Computed values

hybrid DFT (HSE06) run on hexagonal La2O3 in P-3m1, Hf on La's site next to Y on La's site, in its lowest form at each charge (remark: not checked against measurements) finished: lowest principal value of the elastic dipole (positive if it expands the crystal) (charge +1, Fermi level at the valence band top) = -12.6 eV, middle principal value of the elastic dipole (positive if it expands the crystal) (charge +1, Fermi level at the valence band top) = -11.5 eV, highest principal value of the elastic dipole (positive if it expands the crystal) (charge +1, Fermi level at the valence band top) = -2.8 eV
PBE0-D3(BJ)//ωB97X-D3(BJ) run on post-reaction complex of the ligand exchange RuOF4 + AlI3 → RuOF3I + AlFI2 in the gas phase, singlet (remark: not checked against measurements) finished: enthalpy at 298 K relative to the separated reactants = -204.2 kJ/mol
RPBE//rev-vdW-DF2 run on dissociation of adsorbed CNH into adsorbed CN and H on the Al/Ru-terminated RuAl(110) surface (remark: not checked against measurements) finished: reaction energy (each species adsorbed separately) = -0.07 eV
r2SCAN on HSE06 geometries run on anatase TiO2 in I41/amd, Mn on Ti's site, charge +1, spin 2, about Cs symmetry, nucleus: Ti with 6 O at 1.91 to 1.99 Å, 3.0 Å from the atom with the most spin (remark: not checked against measurements; a lower, rearranged state exists; a state with opposed spins is lower; the ground state is unsure) finished: quadrupole coupling eQVzz/h of ⁴⁷Ti = -5.60 MHz
PBE0-D3(BJ)/SMD//B3LYP-D4 with no outer waters run on aqueous conversion of [La(C3H2O4)2(H2O)7]⁻ (tricapped trigonal prismatic, singlet, ligand bound by 2 carboxyl O) to [La(C3H2O4)2(H2O)4]⁻ (dodecahedral, singlet, ligand bound by 4 carboxyl O), balanced by liquid water; ligand, in any protonation state: malonate (remark: not checked against measurements) finished: standard Gibbs energy change at 25 °C = -12.3 kJ/mol
RPBE run on Mg occupying the Ni sublattice at the Σ9 (221)[1-10] symmetric tilt boundary of CsCl-structured NiAl, 1.35 solute atoms per nm² (remark: not checked against measurements; a lower structure may exist) finished: segregation energy from the same sort of site in bulk NiAl (negative if bound) (most stable site) = -0.58 eV
DFT (r2SCAN) run on titanium monoaluminide in P4/mmm, #123, L10 structure, in uniaxial strain normal to (110), lateral lattice held (remark: not checked against measurements; approximate; only a few wavevectors were tested) finished: true stress at the first instability (by a soft phonon) = 13.7 GPa, engineering tensile strain at the first instability = 9.0 %
transition-state theory on HSE06-D3(BJ)//r2SCAN+rVV10 run on (2×1) phase of H-capped Si(001), reaction GeH3SiH3(g) + H* → GeH3* + SiH4(g) (exchange with a surface group; the molecule's Ge atom gives one of its own H atoms to the leaving group, and takes the surface's) at a surface Ge atom next to Si, 2.36 nm² cell (remark: not checked against measurements) finished: log10 of the rate constant of crossing the barrier in s⁻¹ (from the adsorbed state, 800 °C) = 6.4, log10 of the rate constant of crossing the barrier in s⁻¹ (from the adsorbed state, 1000 °C) = 7.5
harmonic transition-state theory on optB88-vdW//rev-vdW-DF2 run on the reaction NiCp(NO)* → Ni(NO)* + (Cp)* on Ni/Si-terminated NiSi(010) (axes b < a < c) (remark: the same calculation in rev-vdW-DF2 missed its lab check on barriers; no saddle, and the path may rise further) finished: log10 of the forward rate constant in s⁻¹ (200 °C) = 4.8, log10 of the forward rate constant in s⁻¹ (300 °C) = 6.2, log10 of the forward rate constant in s⁻¹ (400 °C) = 7.3, log10 of the backward rate constant in s⁻¹ (300 °C, per site at unit coverages) = 4.8, log10 of the reaction probability per collision from the gas (300 °C) = 0.0
r2SCAN molecular dynamics run on indium gallium zinc oxide, O recoil, layered, Ga/Zn-ordered structure, axes b < a < c, bonded to 1 Ga and 3 In, 182-atom cell at 0 K, kicked about 3° off [001], 56° from pointing at a bonded neighbour, on a line that passes 1.7 Å from the O atom 4.5 Å ahead (remark: this method missed its lab check in oxides; may be off, as a trajectory didn't conserve energy well; from the kinematics of one head-on collision with a free atom) finished: minimum Xe ion energy to give the threshold recoil (for any lasting damage) = 38.7 eV, minimum electron energy to give the threshold recoil (for any lasting damage) = 99.7 keV
RPBE//rev-vdW-DF2 run on the reaction MoOI3* → MoOI2* + I* on Mo/Si-terminated tetragonal MoSi2(110) finished: activation barrier from the adsorbed reactant = 0.21 eV
r2SCAN+rVV10 run on polar orthorhombic (Pca21) Hf0.5Zr0.5O2 with Y on 6.25% of the cation sites and W on 3.12% of the cation sites, stress-free, one quasi-random Zr15Hf14Y2WO64 cell finished: mean Born effective charge of Y = 4.02 e, mean Born effective charge of Hf = 5.26 e, mean Born effective charge of Zr = 5.34 e, mean Born effective charge of W = 6.66 e, mean Born effective charge of O = -2.63 e
ωB97X-D3(BJ) run on reactant complex of the gas-phase abstraction Sc(Me-amd)Cp2 + H → Sc(CH3NC(CH3)NCH2)Cp2 + H2, doublet; Me-amd: N,N'-dimethylacetamidinate finished: C-H distance (bond that the reaction breaks) = 1.10 Å, C-H Mayer bond order (bond that the reaction breaks) = 0.96, H-H distance (bond that the reaction forms) = 3.30 Å, H-H Mayer bond order (bond that the reaction forms) = 0.00
DFT (r2SCAN) run on h-boron nitride in P63/mmc, #194, pair made of N on the B site and an Al-on-B substitution, at the measured lattice, charge +2, C1 symmetry, atom: the defect's N, with 3 N as neighbours finished: on-site force constant (stiffest axis, with all other atoms held) = 69.7 eV/Å², on-site force constant (middle axis, with all other atoms held) = 57.7 eV/Å², on-site force constant (softest axis, with all other atoms held) = 19.3 eV/Å²
r2SCAN on HSE06 geometries run on beta-gallia in C2/m, #12, Tc-on-Ga substitution, charge +1, spin 3/2, on the Ga site with 6 O at a mean 2.00 Å, about Cs symmetry, nucleus: O with 2 Ga at 1.86 to 1.99 Å and 1 Tc at 1.97 Å, 1.97 Å from the atom with the most spin, mean of 2 alike finished: quadrupole coupling eQVzz/h of ¹⁷O = 4.76 MHz, net spin on the atom (in its Voronoi cell) = 0.113 electrons
ωB97M-V//ωB97X-D3(BJ) run on gaseous W(CO)5(PH3), name: pentacarbonyl(phosphine)tungsten (remark: not checked against measurements) finished: adiabatic electron affinity (the anion is in loosely held pieces) = 0.54 eV, anion vertical detachment energy (the anion is in loosely held pieces) = 2.13 eV
optB88-vdW//rev-vdW-DF2 run on the reaction CH3CH(CH3)OH* → CH3CH(CH3)O* + H* on Mo(110) precovered with 3.6 PF3 per nm², 1.12 nm² cell (remark: the same calculation in rev-vdW-DF2 missed its lab check on clean surfaces' barriers) finished: activation barrier from the adsorbed reactant = 0.51 eV, energy of the transition state less that on the clean surface, both relative to the gas = -0.26 eV
LDA on r2SCAN+rVV10 geometries run on TiN/o-Hf0.5Zr0.5O2/TiN stack in short circuit ((001)-oriented Pca2_1 film, Ti-terminated (111) electrodes), 8 cation planes thick, ordered alloy, rock-salt TiN strained to fit the film, abrupt single-domain model, polarization counted from cubic fluorite, with Hf in place of all the outermost cations at its top interface, polarized away from the top interface (remark: not checked against measurements; the film became distorted at an interface; the reference film became distorted at an interface) finished: shift of the top interface's electron barrier from the stoichiometric interface's = -0.08 eV
hybrid DFT (HSE06) run on wurtzite GaN in P63mc, interstitial Rh, charge 0, spin 1/2, about C1 symmetry, nucleus: Rh with 3 N at 1.92 to 2.29 Å and 5 Ga at 2.21 to 2.62 Å, part of the defect and with the most spin (remark: transition-metal guests' couplings missed their lab check; the orbital term is left out, and may be large) finished: isotropic ¹⁰³Rh hyperfine coupling a = 38.9 MHz, axial ¹⁰³Rh hyperfine coupling b (A∥ = a + 2b) = 19.8 MHz
r2SCAN on HSE06 geometries run on hafnium zirconate in Pc, #7, pair made of a N-on-O substitution and an Al-on-Hf substitution, polar orthorhombic phase, Hf and Zr in alternate (001) planes, charge +1, spin 1/2, on the O site with 2 Hf and 1 Zr at a mean 2.11 Å, about C1 symmetry, nucleus: Al with 4 O at 1.81 to 2.00 Å and 1 N at 1.93 Å, part of the defect, 1.93 Å from the atom with the most spin finished: quadrupole coupling eQVzz/h of ²⁷Al = -9.48 MHz, net spin on the atom (in its Voronoi cell) = -0.006 electrons
LAK ΔSCF on r2SCAN geometries run on a-InZnO (In:Zn = 1:1), O atom (of those within 4 Å) whose 1s level changes most at interstitial H (charge -1) (remark: not checked against measurements; a learned potential made the glass; some sites may ionize in a larger cell; some sites aren't minima in HSE06; some sites include a lasting rearrangement of the glass; most sites probably have a lower form) finished: scatter (1σ) of the core-level O 1s binding-energy shift (over 29 sites) = 0.34 eV
HISS run on W_Zn near the a-Al2O3/a-InGaZn4O7 interface, 0.0 Å into the amorphous Al2O3 from interface 1 (remark: one site in one model; the same calculation in HSE06 missed its lab check) finished: transition level above valence band of amorphous InGaZn4O7 (+4/+3) = 2.06 eV, transition level above valence band of amorphous InGaZn4O7 (+3/+2) = 2.88 eV
r2SCAN on r2SCAN+rVV10 geometries run on (101)-oriented α-cristobalite SiO2 with a single-silanol surface concentration of 4.9 × 10¹⁴ cm⁻², Sr atom (bonded to 10 C, and to 3 O of the surface) of intact adsorbed SrCp2, coverage 0.61 per nm² finished: Bader charge of Sr (ground state) = 1.57 e, Bader charge of Sr (with the core hole, counting its charge) = 2.05 e, adsorbate's gain of Bader electrons with the core hole (which overstates the charge transfer) = 0.10
HISS run on Si_3≡Si• + CH3 near the HfO2/Si(001) interface, 0.6 Å into the Si from interface 1, the upper (001) face of Si against HfO2 (remark: one site in one model; shallow levels aren't counted; a lower structure may be missing; its depth differs with its charge) finished: stable charge across the gap of Si = 0.00 e
r2SCAN+rVV10 run on a 4-atom Re cluster on Ir(111), lowest form found, unreacted with the surface (remark: this method missed its lab check) finished: binding energy per atom against isolated adatoms (positive if bound) = 0.87 eV, energy to detach one atom as an isolated adatom = 1.14 eV, energy per atom relative to the bulk metal = 1.54 eV, binding energy per atom against free atoms (positive if bound) = 6.42 eV, energy to split into adsorbed clusters of 2 and 2 atoms = 2.10 eV
r2SCAN+rVV10 run on Pd(111) slab, initially bare, with Br surface coverage of 11.4 atoms per square nanometre, 0.79 nm² cell (remark: a rebuilt layer, which a real surface needn't reach; from a provisional projection; its electronic state is in doubt; r2SCAN+rVV10's magnetism here may be an artefact) finished: mean Br-Pd ICOHP (added Br bonded to 2 Pd, with at least one of those over 0.6 Å above it) = -1.99 eV, mean Br-Pd bond order ICOBI (added Br bonded to 2 Pd, with at least one of those over 0.6 Å above it) = 0.34
r2SCAN on HSE06 geometries run on monoclinic hafnium dioxide, pair made of a Ta-on-Hf substitution and a N-on-O substitution, charge +1, spin 1/2, on the O site with 3 Hf at a mean 2.08 Å, about C1 symmetry, nucleus: N with 1 Ta at 2.02 Å and 2 Hf at 2.16 to 2.22 Å, part of the defect and with the most spin (remark: this charge is never the stable one; in a test radical the isotropic part was over 25% off the all-electron value) finished: isotropic ¹⁴N hyperfine coupling a = 42.9 MHz, axial ¹⁴N hyperfine coupling b (A∥ = a + 2b) = 36.0 MHz
hybrid DFT (HSE06) run on substitutional Cl at the O site in a-InGaZnO with In:Ga:Zn = 5:1:6, mean over sites (remark: a learned potential made the glass; not checked against measurements; a lower hop is often missed; one hop doesn't show how mobile it is; the sites that gave a value needn't be typical) finished: lowest single-hop barrier (charge +1, Cl moves to another place) = 1.52 eV
LAK on r2SCAN geometries run on amorphous In2O3, O atom (neighbours In at 2.00 Å (which has 4 O), In at 2.13 Å (6 O), In at 2.14 Å (6 O); 2.74 Å from the defect) at an O vacancy (charge +2; the missing O was bonded to 4 In; nearest metals In at 2.3 Å, In at 2.5 Å, In at 2.5 Å, In at 2.7 Å and In at 3.7 Å) (remark: such values missed their lab check; a learned potential made the glass) finished: quadrupole coupling C_Q of ¹⁷O = 5.33 MHz, field-gradient asymmetry η = 0.35
r2SCAN+rVV10 run on H-Ge(110) surface with each top Ge atom singly terminated, etch step (*Ge)(*GeH)GeCl2 + HCl(g) → (*GeH)GeCl3 + *GeH (HCl breaking the Ge-Ge back bond; once the site has reacted with 1 HCl), 1.36 nm² cell finished: length of the new Ge-Cl bond in the product = 2.17 Å, length of the new Ge-H bond in the product = 1.54 Å
PBEsol ΔSCF on r2SCAN+rVV10 geometries run on bare β-Si3N4(0001), F atom (in C4F5; bonded to C; F-C 1.36 Å) of reacted octafluorocyclobutane (split into C4F5 (on N and Si) and 3 × F (on Si)), coverage 0.67 per nm² (remark: not checked against measurements; the surface is metastable, as it has a lower form; other products may be lower) finished: core-level F 1s binding-energy shift (relative to F bonded to C in gaseous C4F8) = -2.48 eV
vdW-DF2 run on MeOH adsorbed on bare WC(0001), ending in W, coverage 1.14 per nm², intact (remark: the same calculation in r2SCAN+rVV10 missed its lab check) finished: adsorption energy (negative if bound) = -0.71 eV